First-principles data

F/W(110) with 14.2 F per nm² added to the bare surface, one impact of a neutral 15 eV Ar atom, incident along the normal, aimed at a point 0.1 Å from the middle of the widest gap between the top atoms, on a line that passes 1.92 Å from F 1.6 Å above the top and 1.74 Å from F 1.2 Å above the top, slab at 0 K, depths below the host's highest atom, negative above it; r2SCAN molecular dynamics (remark: one trajectory, not a mean); kinetic energy of the projectile (at 1.3 fs): 15.02 eV; kinetic energy of the projectile (at 8.9 fs): 14.87 eV; kinetic energy of the projectile (at 16.6 fs): 13.98 eV; kinetic energy of the projectile (at 24.4 fs): 11.10 eV; kinetic energy of the projectile (at 35 fs): 5.08 eV; kinetic energy of the projectile (at 41.5 fs): 1.02 eV
H/Si(100)-(2×1) at 1 ML, one H on every dimer atom, with 6.8 per nm² of the H exchanged for Cl, one impact of a neutral 25 eV Ar atom, perpendicular impact on a slab at 0 K, lateral offsets of 1.95 Å from Cl lying 1.9 Å above the uppermost host atom and 1.23 Å from Si lying 2.5 Å below it, depth positive below that atom; r2SCAN molecular dynamics (remark: one trajectory, not a mean); kinetic energy of the projectile (at 1.2 fs): 25.02 eV; kinetic energy of the projectile (at 7.1 fs): 24.96 eV; kinetic energy of the projectile (at 13 fs): 24.42 eV; kinetic energy of the projectile (at 19.1 fs): 22.48 eV; kinetic energy of the projectile (at 25.5 fs): 19.46 eV; kinetic energy of the projectile (at 32.3 fs): 18.45 eV